{"formula": "amorphous In-Ga-Zn oxide (In:Ga:Zn = 1:3:6)", "case": "metal atom (of those within 4 Å) whose 1s level changes most at an O vacancy (charge +2)", "xc": "LAK on r²SCAN geometries", "remark": "such values missed their lab check; a learned potential made the glass; most sites include a lasting rearrangement of the glass", "mean abs(C_Q) of ⁷¹Ga for 7 sites with Ga as that atom [MHz]": 29.8, "magnitude of the weakest ⁷¹Ga NMR quadrupolar coupling C_Q among 7 such Ga sites [MHz]": 15.9, "largest absolute ⁷¹Ga NQCC (C_Q) across 7 sites where that atom is Ga [MHz]": 66.3, "site-to-site variation (1σ) in the magnitude of the ⁷¹Ga nuclear quadrupole coupling constant C_Q among 7 gallium sites [MHz]": 17.1}